Formula & System & Theory & Remark & Result \\
\hline
otherwise clean Ge(001)-2×1 & reaction Cl* + H* → HCl(g) (recombinative desorption) at the two atoms of one dimer (Ge-Cl and Ge-H), 2.56 nm² cell & r2SCAN+rVV10 & - & transition-state interatomic distance of the Cl–H bond made in the reaction 1.41 Å; transition-state interatomic distance of the Ge–H bond broken in the reaction 2.07 Å; transition-state interatomic distance of the Ge–Cl bond broken in the reaction 2.63 Å; lower bound on ν$_{imag}$ at the transition state 111 cm⁻¹ \\
GaN(10-10) surface with every top-layer Ga capped by one NH$_2$ and every top-layer N capped by one H & reaction N-GaMe2* + NH3 → N-GaMe(NH2)* + CH4 (co-reactant's ligand exchange; following N-H* + GaMe3 → N-GaMe2* + CH4; the grafted Ga is bonded to one N and one NH2 of the surface), 0.99 nm² cell & transition-state theory on rev-vdW-DF2//r2SCAN+rVV10 & r2SCAN+rVV10 missed its lab check on barriers & log10 of the rate constant in s⁻¹ from the adsorbed state at 300 °C -3.0; log10 of the rate constant in s⁻¹ from the adsorbed state at 400 °C -0.5 \\
isolated neutral Co–Cd atom pair & lowest electronic state found, relative to the separate atoms & scalar-relativistic LDA & not checked against measurements & potential energy of interaction with the atoms 0.7 Å apart 589.0 eV; potential energy of interaction with the atoms 0.8 Å apart 351.3 eV; potential energy of interaction with the atoms 0.9 Å apart 219.9 eV; potential energy of interaction with the atoms 1 Å apart 140.9 eV; potential energy of interaction with the atoms 1.1 Å apart 90.79 eV; potential energy of interaction with the atoms 1.2 Å apart 57.98 eV \\
neutral loss of CF$_3$ on electron ionization of gaseous C$_3$F$_8$ (products: C$_2$F$_5$⁺ + CF$_3$ + 2 e⁻) & parent molecule: octafluoropropane & B2GP-PLYP-D3(BJ)//ωB97X-D3(BJ) & this method's mean absolute error is over its lab check's limit & thermochemical threshold at 0 K 13.09 eV \\